With PET-OMAD, anharmonic (SCPH), on a structure that the potential relaxed and DFT didn't, we obtain for ordered Sr₀.₇₅Ca₀.₂₅S in Cmmm, #65 (temperature: 300) a degree of anharmonicity σ at room temperature from SCPH with a machine-learning interatomic potential, neglecting zero-point vibrations of 0.22.